Ag8Al3Ga3 intermetallic [Pm, no. 6], Pm ordered phase, 42% dissimilar pairs
functional: BLYP
remark: doubtful: it includes the strain energy of another functional's geometry
relative energy vs. the Pm ordering with 67% heteroatomic pairs: -1.539 meV per atom